NaGeRuO₅ (space group C2/c, No. 15)
functional: r²SCAN
density: 4.81 g/cm³
energy above competing phases: 6 meV/atom
cohesive energy: 4.74 eV/atom

Fe₃₂AsSe₈S₂₃ (space group Cmm2, No. 35)
functional: r²SCAN
density: 4.15 g/cm³
energy above competing phases: 11 meV/atom
cohesive energy: 4.25 eV/atom
states at Fermi level: 0.18 per eV per atom

Ca₂AlVO₆ (space group P2₁, No. 4)
functional: r²SCAN
calculated band gap: 2.01 eV

In3C2F (space group I4/mmm)
functional: r²SCAN
density: 5.34 g/cm³
energy above competing phases: 312 meV/atom
cohesive energy: 4.20 eV/atom
states at Fermi level: 0.25 per eV per atom

Ti₆Mo₂Mn₁₁ (space group P6̄m2, No. 187), double counting: fixed, bands: pbesol, kelvin: 600
functional: PBEsol+DMFT at 600 K with a fixed double counting
magnetic ions' share of the states at the poorer edge of the gap by DMFT, taken as 0 if there is no gap or a wide band sets it: 0.00 %

Ti₂RhCu₂Ge₂Si₂ (space group P4/nmm, No. 129)
functional: r²SCAN
energy of formation: -0.44 eV/atom

Ti₂CoPd₅(301) surface (space group I4/mmm, No. 139)
functional: r²SCAN
surface energy: 2.04 J/m2

hafnium dioxide (HfO₂) (space group P3̄1m, No. 162)
functional: r²SCAN
density: 9.44 g/cm³
cohesive energy: 7.67 eV/atom
experiment: HfO2 (monoclinic, P21/c): cohesive energy 7.6959 eV per atom (0 K); HfO2 (phase not stated): density 10.108 g/cm³ (X-ray diffraction)

Mn₃Zn₂Ge₅ (space group Cmcm, No. 63)
functional: r²SCAN
energy of formation: 0.01 eV/atom

YMnO₂(BO₃) (space group P1̄, No. 2)
functional: r²SCAN+U
calculated band gap: 2.60 eV

ZnAl₂SnAs₄ (space group I4̄2m, No. 121)
functional: r²SCAN
density: 4.65 g/cm³
energy above competing phases: 6 meV/atom
cohesive energy: 3.36 eV/atom

cobaltic fluoride (CoF₃) (space group I4₁/a, No. 88)
functional: r²SCAN+U
bulk modulus: 50 GPa

Rh₆BeAl₅ (space group P4/mmm, No. 123)
functional: derived from r²SCAN and from the RPA on formation and cohesion (on r²SCAN's orbitals)
heat of formation per volume by the RPA: 13.16 kJ/cm³

Bi₂NiO₅ (space group P1, No. 1)
functional: r²SCAN+U+rVV10
energy of formation: -1.18 eV/atom

Cu₃O₄ (space group P2₁, No. 4)
functional: r²SCAN+U
net moment: 0.00 μB/atom

MoFe₃Al₆Si₂ (space group C222, No. 21)
functional: r²SCAN
largest atomic moment: 1.65 μB
magnetisation: 0.00 T